Calculated properties

gaseous WF5(OH), name: pentafluoro(hydroxo)tungsten / G0W0@ωB97X-D3(BJ)//ωB97X-D3(BJ) (remark: not checked against measurements) / binding energy of occupied level 7 (counted from the highest, with levels of like energy grouped): 18.3 eV / binding energy of occupied level 8 (counted from the highest, with levels of like energy grouped): 18.9 eV / binding energy of occupied level 9 (counted from the highest, with levels of like energy grouped): 20.4 eV / binding energy of occupied level 10 (counted from the highest, with levels of like energy grouped): 32.8 eV / binding energy of occupied level 11 (counted from the highest, with levels of like energy grouped): 36.7 eV / binding energy of occupied level 12 (counted from the highest, with levels of like energy grouped): 37.6 eV
O vacancy plus F close to the interface between amorphous HfO<sub>2</sub> and a WS<sub>2</sub> monolayer, 1.1 Å into the a-HfO<sub>2</sub> from interface 1 / r2SCAN+rVV10 (remark: one site in one model; the defect moves or rebonds away from this site; a lower structure may be missing; not checked against measurements) / binding energy (positive if bound) relative to interstitial F 5.1 Å into the amorphous HfO2 (Fermi level at the VBM of monolayer WS2): 1.84 eV / binding energy (positive if bound) relative to interstitial F 5.1 Å into the amorphous HfO2 (Fermi level at mid-gap of monolayer WS2): 1.84 eV / binding energy (positive if bound) relative to interstitial F 5.1 Å into the amorphous HfO2 (Fermi level at the CBM of monolayer WS2): 1.84 eV
N_O in amorphous In-Ga oxide (In:Ga = 1:5) / DFT (r2SCAN) (remark: a learned potential made the glass; not checked against measurements, and a related check on crystals missed; a single hole may be bound too weakly) / standard deviation over sites of the effective correlation energy U: 0.45 eV
4H-SiC (space group P6<sub>3</sub>mc, #186), Mg–Mg defect pair (Mg<sub>Si</sub>–Mg<sub>Si</sub>), both on k sites of Si, spin moment 2 μB in charge state -2 and 1 μB in charge state -3 / hybrid DFT (HSE06) (remark: the spin is unsure; the pair isn't bound at some charges) / mass-weighted displacement ΔQ between the charge states (-2/-3): 0.73 amu^½ Å / largest displacement of an atom between the charge states (-2/-3): 0.06 Å
a free-standing (110) film of 10 cation layers cut from zinc blende (F-43m) ZnO, indexed on a 4.5 × 4.5 × 4.5 Å cell, 2×2 cell, with 6 H2O taken up on each face per 58 Å² cell / r2SCAN+rVV10 (remark: not checked against measurements) / mean cation Bader charge in cation layer 1 (counted from the surface, mean of both faces): 1.34 e / mean cation Bader charge in cation layer 2 (counted from the surface, mean of both faces): 1.27 e / mean cation Bader charge in cation layer 3 (counted from the surface, mean of both faces): 1.26 e / mean cation Bader charge in cation layer 4 (counted from the surface, mean of both faces): 1.26 e / mean cation Bader charge in cation layer 5 (counted from the surface, mean of both faces): 1.26 e
abstraction reaction Ni(dmap)2 + CH<sub>3</sub> -> Ni(CH<sub>3</sub>N(CH<sub>3</sub>)CH<sub>2</sub>CH(CH<sub>2</sub>)O)(dmap) + CH<sub>4</sub> (gas phase), dmap: 1-dimethylamino-2-propoxide / PW6B95-D3(BJ)//ωB97X-D3(BJ) (remark: the same calculation in ωB97M-V missed its lab check on transition metals' reaction enthalpies) / reaction enthalpy at 298 K: -14.7 kJ/mol
InGaZnO<sub>4</sub> (space group P2/m, #10), N–Sn defect pair (N<sub>O</sub>–Sn<sub>In</sub>), ordered cations, In site: 6 O, ⟨d⟩ = 2.19 Å, O site: 1 Ga + 3 In, ⟨d⟩ = 2.15 Å, M = 1 μB (q = +3) and 2 μB (q = +2), metastable state for q = +2 / DD-r2SCAN (remark: it has rearranged away from the named sites; one charge is never the lowest (negative U); the pair isn't bound at some charges; one vibration describes it poorly; from an extrapolated curve; such values missed their lab check) / Huang Rhys factor (charge +2, from the geometry of charge +3): 53
thermal ALD of Mo on Mo(111) from Mo(C6H6)2, then H2, doses: 10 Pa for 2 s then 100 Pa for 10 s, with 5 s purges / a mean-field microkinetic model on r2SCAN+rVV10//rev-vdW-DF2 (worse than guessing on published processes) (remark: this model missed its lab check; the model has no sink for the precursor's carbon, so any that stays limits growth; no growth of Mo, with solid MoC favoured; that may be false, as this functional puts deposition too far uphill) / net Mo growth per cycle (100 °C): 0.00 atoms/nm² / net Mo growth per cycle (400 °C): 0.00 atoms/nm²
the aqueous cleavage of the B-O bond of B(OH)F-OSi(OH)3 (a cluster model of borosilicate glass) by HF with H3PO4, 3 further explicit waters, etchant at 1 mol/L, its parts already together, an alternative to the lowest path found, associative path / ωB97M-V/C-PCM//B3LYP-D4 (remark: this method missed its lab check; rough, as a constrained structure stands in for a saddle) / Gibbs energy barrier at 25 °C (largest rise from the reactants or any minimum reached first): 45.0 kJ/mol
the gas-phase dissociative electron attachment e⁻ + Mo(acac)3 → Mo(acac)2 + acac⁻, acac: acetylacetonato / r2SCAN-D4//ωB97X-D3(BJ) (remark: not checked against measurements) / thermochemical threshold energy at 0 K: 1.41 eV
hydroxylated (-111) face of monoclinic-phase HfO<sub>2</sub> bearing 2.3 terminal and 2.3 bridging OH groups per square nanometer, N atom (in C12H30HfN3; bonded to 2 C and Hf, and to Hf of the surface; one of 2 alike) of the adsorbed product of the step O-H* + Hf(NEt2)4 → O-Hf(NEt2)3* + HNEt2, areal coverage of 0.76 per square nanometer / r2SCAN ΔSCF on r2SCAN+rVV10 geometries (remark: not checked against measurements; the product may have lower forms) / core-level N 1s binding-energy shift (relative to N bonded to 2 C and Hf in gaseous Hf(NEt2)4): 0.32 eV
GaP (space group F-43m, #216), Si on Ga's site at the P core of the perfect 60° dislocation, Burgers vector 1/2⟨110⟩, line along ⟨110⟩, glide plane (111), core structure: glide set, with a 5/7 ring and a single period, one defect per 15.4 Å of line / HSE06 on r2SCAN geometries (remark: not checked against measurements) / most stable charge state (at the core, Fermi level at mid-gap): 1 e / most stable charge state (in the bulk, Fermi level at mid-gap): 1 e